{"formula": "delafossite copper indium oxide", "sg": "R-3m, rhombohedral", "case": "(11-20) plane strained biaxially by +1.5%", "xc": "DFT (PBE)", "elastic strain energy [meV atom⁻¹]": 4.885, "half-trace of the in-plane stress tensor (compression negative) [GPa]": 3.546}
{"formula": "Al3P2As", "sg": "Imm2", "case": "+2% uniaxial strain along [001], other dimensions held", "xc": "PET-OMAD-S (machine-learned potential)", "elastic strain energy [meV atom⁻¹]": 2.970, "longitudinal stress in uniaxial tension (+) or compression (−) [GPa]": 2.230}
{"formula": "Ge9Si", "sg": "R3m", "case": "+1.5% shear strain between [1-100] and [0001]", "xc": "GFN1-xTB (tight binding)", "elastic strain energy [meV atom⁻¹]": 0.517, "shear stress τ [GPa]": 0.456}
{"formula": "Cd2As3I", "sg": "C2/c", "case": "+3% biaxial strain in the (001) plane", "xc": "PET-OMat-S (machine-learned potential)", "elastic strain energy [meV atom⁻¹]": 10.50, "half-trace of the in-plane stress tensor (compression negative) [GPa]": 1.880}
{"formula": "SiGe5N8", "sg": "I-4", "case": "-2% biaxial strain in the (001) plane", "xc": "PET-OMAD-S (machine-learned potential)", "elastic strain energy [meV atom⁻¹]": 6.795, "half-trace of the in-plane stress tensor (compression negative) [GPa]": -4.823}
{"formula": "C3Ge5", "sg": "P-43m, cubic", "case": "+1% uniaxial deformation along [001]", "xc": "GFN1-xTB (tight binding)", "elastic strain energy [meV atom⁻¹]": 0.669, "longitudinal stress in uniaxial tension (+) or compression (−) [GPa]": 1.424}
{"formula": "As2K2Ni", "sg": "Cmcm, orthorhombic", "case": "(100) plane strained biaxially by +2.4%", "xc": "PET-OMat-S+D3(BJ) (machine-learned potential)", "elastic strain energy [meV atom⁻¹]": 6.238, "half-trace of the in-plane stress tensor (compression negative) [GPa]": 1.093}
{"formula": "O9Sr3Ti2Zr", "sg": "P-3m1, trigonal", "case": "under biaxial strain of +1.5% in the (11-20) plane, other dimensions fixed", "xc": "rigid-ion Morse (force field)", "elastic strain energy [meV atom⁻¹]": 6.974, "half-trace of the in-plane stress tensor (compression negative) [GPa]": 5.596}
{"formula": "GeNi2Si3Ti2", "sg": "Pm, monoclinic", "case": "(001) plane strained biaxially by +3%", "xc": "PET-OMat-S (machine-learned potential)", "elastic strain energy [meV atom⁻¹]": 12.73, "half-trace of the in-plane stress tensor (compression negative) [GPa]": 4.499}
{"formula": "Ti2NbN3", "sg": "P-3m1", "case": "-1.5% biaxial strain in the (0001) plane", "xc": "DFT (PBE)", "remark": "doubtful", "elastic strain energy [meV atom⁻¹]": 7.398}
{"formula": "ordered Sc0.75Al0.25N", "sg": "Cmmm, orthorhombic", "case": "(001) plane strained biaxially by -1.6%", "xc": "PET-OMAD-S (machine-learned potential)", "elastic strain energy [meV atom⁻¹]": 8.121, "half-trace of the in-plane stress tensor (compression negative) [GPa]": -7.996}
{"formula": "BiNbO8Si2", "sg": "I-4m2, tetragonal", "case": "+2.25% uniaxial deformation along [001]", "xc": "PET-OMat-S (machine-learned potential)", "elastic strain energy [meV atom⁻¹]": 6.061, "longitudinal stress in uniaxial tension (+) or compression (−) [GPa]": 7.137}
{"formula": "Pd3Cu", "sg": "Cmmm", "case": "+1.6% biaxial strain in the (001) plane", "xc": "PET-OMAD-S (machine-learned potential)", "elastic strain energy [meV atom⁻¹]": 5.802, "half-trace of the in-plane stress tensor (compression negative) [GPa]": 4.194}
{"formula": "N3Nb2Ta", "sg": "R32, rhombohedral", "case": "(0001) plane strained biaxially by -2%", "xc": "DFT (PBEsol)", "elastic strain energy [meV atom⁻¹]": 22.40, "half-trace of the in-plane stress tensor (compression negative) [GPa]": -17.11}
{"formula": "AuCs2F4", "sg": "I4/mmm, tetragonal", "case": "under biaxial strain of +2.4% in the (001) plane, other dimensions fixed", "xc": "PET-MAD-S 1.6 (machine-learned potential)", "elastic strain energy [meV atom⁻¹]": 5.009, "half-trace of the in-plane stress tensor (compression negative) [GPa]": 1.451}
{"formula": "MnFeCo3Ni3", "sg": "R-3m", "case": "-0.75% biaxial strain in the (0001) plane", "xc": "MEAM (force field)", "elastic strain energy [meV atom⁻¹]": 1.399, "half-trace of the in-plane stress tensor (compression negative) [GPa]": -2.697}